DFT results

* amorphous InGaZnO4 quenched at 270 K/ps, Ga atom (bonded to 5 O; 3.08 Å from the defect) at interstitial H (charge -1; as H on metal; nearest metals Ga at 1.6 Å, Zn at 2.5 Å, Zn at 2.8 Å, Ga at 3.1 Å and Ga at 3.2 Å): LAK on r2SCAN geometries (remark: such values missed their lab check; a learned potential made the glass; usually not the lowest form at this charge) quadrupole coupling C_Q of ⁷¹Ga -9.4 MHz